Simulation summary

Q: What does r2SCAN+rVV10 give for the reaction Ru(tmm)(CO)3 → Ru(tmm)(CO)2* + CO (Ru(tmm)(CO)3 = tricarbonyl(trimethylenemethane)ruthenium) at a full inhibitor layer of aniline (bound by aniline → aniline*; 0.9 per nm²) on a-Al2O3 (F coverage: 7.2 nm⁻²) (cell footprint 1.11 nm²) (remark: an unconfirmed saddle; one patch of a glass that a learned potential made; the slab has a lower form)?
A: The Bader charge of the reacting F atom at the transition state is -0.90 e, the Bader charge of the reacting Ru atom at the transition state is 0.88 e and the Bader charge of the reacting C atom at the transition state is 1.15 e.

Q: What does r2SCAN+rVV10 give for the reaction MoF6 → MoF4* + F* + F* at a full inhibitor layer of acetylacetone (enol) (bound by Hacac → C5H7O2* + ½ H2; 3.3 per nm²) on bare Mo(110) (1.54 nm² cell) (remark: the inhibitors move aside, over an unknown barrier)?
A: The Bader charge of the reacting F atom at the transition state is -0.72 e.